Calculations on a freestanding (110)-oriented tetragonal ZrO₂ (P42/nmc) thin film with a thickness of 6 cation layers (3.6 × 3.6 × 5.2 Å cell setting, +1.5% equibiaxial strain, adsorbate-free, no symmetry breaking allowed) with r2SCAN+rVV10 (remark: not checked against measurements; keeps its phase only while its symmetry is held) yield a distance between cation planes 1 and 2, counting inward from the surface (average of top and bottom faces) of 2.581 Å, a distance between cation planes 2 and 3, counting inward from the surface (average of top and bottom faces) of 2.555 Å and a distance between cation planes 3 and 4, counting inward from the surface (average of top and bottom faces) of 2.546 Å.